Simulation summary

tetragonal strontium rhodium phosphide (SrRh2P2) (I4/mmm) by PBE → density 6.33 g/cm³, energy above competing phases 44 meV/atom, cohesive energy 4.96 eV/atom, states at Fermi level 0.63 per eV per atom
monoclinic HNaSe (P21/m) by r2SCAN → bulk modulus 20 GPa
tetragonal Be12Ti by PBE → net magnetic moment 0.0 μB per atom
monoclinic manganese chromium chloride (Mn2CrCl6) (C2/m) by r2SCAN+U → volume 24 Å³ per atom
rhombohedral lithium technetium iodide (Li2TcI6) (R-3) by r2SCAN+rVV10 → spin polarisation of a current along its best direction 0.0 %, largest altermagnetic splitting 0.00 eV, mean altermagnetic splitting 0.000 eV
Li2NiTiO4 (Imma) by PBE → net magnetic moment 0.0 μB per atom
monoclinic CdNa2S4Sb (P2) by r2SCAN → net magnetic moment 0.0 μB per atom
NiPdPt (Imm2) by PBE → largest atomic moment 0.88 μB, magnetisation 0.42 T, size of the spin polarisation at Fermi level 69 %, lead of parallel spins over the best other order 45 meV per magnetic atom
U5SiSb3 (P63/mcm) by PBE → net magnetic moment 1.4 μB per atom
BiInSe2 (P-3m1) by r2SCAN+rVV10 → density 6.91 g/cm³, cohesive energy 3.06 eV/atom
tetragonal copper zinc aluminum telluride (CuZn2AlTe4) (I-42m) by r2SCAN → volume 28 Å³ per atom
rhombohedral nickel manganese aluminum oxide (NiMnAl2O6) (R3) by r2SCAN+U → formation energy -2.5 eV per atom